First-principles data

| crystal | symmetry | system | functional | remark | result |
|---|---|---|---|---|---|
| Pb6S2Se3Te | No. 164 | point defect Sb_Pb (site 1 of 3), sublattice concentration 1/24 | DFT-HSE06 | - | theoretical electronic gap between occupied and empty levels 0.000 eV |
| CoVO4 (cobalt vanadium oxide) | No. 12 | point defect Ti_V, sublattice concentration 1/6 | DFT-HSE06 | - | theoretical electronic gap between occupied and empty levels 2.177 eV; total spin magnetic moment of the cell 1 μB; maximum atom-resolved spin moment 0.858 μB |
| Sr2PbO4-type Cd2SnO4 | - | point defect Rh_Cd, sublattice concentration 1/8 | DFT-HSE06 | - | theoretical electronic gap between occupied and empty levels 1.059 eV; total spin magnetic moment of the cell 3 μB; maximum atom-resolved spin moment 2.304 μB |
| RuAl2 | Fddd | Cu substituting for Ru, 1 in 8 | DFT-r2SCAN | - | theoretical electronic gap between occupied and empty levels 0.000 eV |
| Hf2TiN2O3 | No. 38 | neutral point defect V_Hf (site 1 of 3), 48-site supercell | DFT-HSE06 | - | theoretical electronic gap between occupied and empty levels 1.990 eV |
| Zr2TiPdNi3As4 | No. 1 | - | DFT-HSE06 | - | theoretical electronic gap between occupied and empty levels 0.000 eV |
| SnGe10Si | No. 156 | neutral point defect V_Ge (site 9 of 10), 48-site supercell | DFT-HSE06 | doubtful: the moment doesn't fit the electron count, so bands are partly filled on this k-mesh | theoretical electronic gap between occupied and empty levels 0.000 eV; total spin magnetic moment of the cell 1 μB; maximum atom-resolved spin moment 0.203 μB |
| InAlBP3 | No. 156 | point defect As_P (next to 1 B), sublattice concentration 1/27 | DFT-PBEsol | - | theoretical electronic gap between occupied and empty levels 0.129 eV |
| Zn3SSeTe | Pm | As substituting for Te (site 1 of 2), 1 in 4 | DFT-HSE06 | - | theoretical electronic gap between occupied and empty levels 0.000 eV |
| Ti3Al | P63/mmc | In substituting for Ti, 1 in 18 | DFT-r2SCAN | - | theoretical electronic gap between occupied and empty levels 0.000 eV |
| In7NP6 | No. 8 | point defect Si_P (site 3 of 3), sublattice concentration 1/12 | DFT-r2SCAN | - | theoretical electronic gap between occupied and empty levels 0.000 eV |
| Cd2OS | No. 156 | - | DFT-HSE06 | - | theoretical electronic gap between occupied and empty levels 0.504 eV |
| ordered Ga0.625Al0.375As0.875Sb0.125 | No. 6 | point defect Sn_Al (site 1 of 3), sublattice concentration 1/6 | DFT-HSE06 | - | theoretical electronic gap between occupied and empty levels 0.000 eV |
| PdSnS (palladium tin sulfide) | No. 29 | neutral point defect Sn_i, 24-site supercell | DFT-HSE06 | - | theoretical electronic gap between occupied and empty levels 0.000 eV |
| HCuOF | No. 14 | point defect Ag_Cu, sublattice concentration 1/8 | DFT-PBEsol | - | theoretical electronic gap between occupied and empty levels 0.262 eV |
| La6SiGe2Se3 | No. 12 | neutral point defect V_Ge, 36-site supercell | DFT-HSE06 | - | theoretical electronic gap between occupied and empty levels 0.000 eV |
| BaV2O6 (barium vanadium oxide) | No. 12 | neutral point defect Vac_O (site 3 of 3), 27-site supercell | DD-r²SCANH | - | theoretical electronic gap between occupied and empty levels 2.829 eV; total spin magnetic moment of the cell 2 μB; maximum atom-resolved spin moment 1.241 μB |
| MgAuF5 (magnesium gold fluoride) | No. 2 | neutral point defect V_Au, 28-site supercell | DSH | - | theoretical electronic gap between occupied and empty levels 5.882 eV; total spin magnetic moment of the cell 1 μB; maximum atom-resolved spin moment 0.824 μB |
| cotunnite HfO2 | No. 62 | point defect Re_Hf, sublattice concentration 1/8 | optB86b-vdW | - | theoretical electronic gap between occupied and empty levels 0.611 eV |
| In6Se5S | No. 156 | point defect Cl_S, sublattice concentration 1/4 | HSE06+D3(BJ) | - | theoretical electronic gap between occupied and empty levels 0.000 eV |
| ordered In0.5Ga2.5NAs2 | No. 6 | point defect Sb_As (site 3 of 4), sublattice concentration 1/8 | DFT (LDA) | - | theoretical electronic gap between occupied and empty levels 0.000 eV |
| WO3 (tungsten oxide) | No. 113 | point defect Sc_W, sublattice concentration 1/8 | DFT-HSE06 | - | theoretical electronic gap between occupied and empty levels 2.124 eV; total spin magnetic moment of the cell 3 μB; maximum atom-resolved spin moment 1.188 μB |
| ordered AlP0.4As0.4Sb0.2 | No. 160 | point defect C_P (site 1 of 2), sublattice concentration 1/8 | DFT-HSE06 | - | theoretical electronic gap between occupied and empty levels 0.000 eV |
| ordered In0.5Ga0.5As0.5Sb0.5 | No. 1 | neutral point defect V_As (next to 3 Ga and 1 In), 32-site supercell | GAM | doubtful: a label or description may not fit the structure that was computed | theoretical electronic gap between occupied and empty levels 0.000 eV |
| CdAl4As4S | No. 160 | point defect Ge_Al (site 3 of 4), sublattice concentration 1/16 | DFT-HSE06 | - | theoretical electronic gap between occupied and empty levels 0.000 eV |
| Ti3InN (titanium indium nitride) | No. 221 | point defect Ge_In, sublattice concentration 1/8 | DFT-HSE06 | - | theoretical electronic gap between occupied and empty levels 0.000 eV |
| LaSbP2 | Cm | Ba substituting for La, 11.1% Ba | DFT-r2SCAN | - | theoretical electronic gap between occupied and empty levels 0.000 eV |
| tetragonal Cu2CdGeSe4 | - | point defect P_Se, sublattice concentration 1/16 | DFT-PBEsol | - | theoretical electronic gap between occupied and empty levels 0.000 eV |
| AgIn3As2Se2 | P-4m2 | Sn substituting for As, 1 in 8 | DFT-r2SCAN | - | theoretical electronic gap between occupied and empty levels 0.000 eV |
| wollastonite-type CaGeO3 | - | point defect Cd_Ge (site 2 of 3), sublattice concentration 1/6 | DFT-HSE06 | - | theoretical electronic gap between occupied and empty levels 2.102 eV; total spin magnetic moment of the cell 2 μB; maximum atom-resolved spin moment 0.871 μB |
| In5GaN6 (indium gallium nitride) | No. 3 | point defect Sn_In (site 2 of 3), sublattice concentration 1/10 | DFT-PBEsol | doubtful: it relaxed to a cell whose proportions differ from the given one's by over 8% | theoretical electronic gap between occupied and empty levels 0.000 eV |
| In5Al2Sb7 | Cm | Hg substituting for Al (site 1 of 2), 1 in 6 | DFT (LDA) | - | theoretical electronic gap between occupied and empty levels 0.000 eV |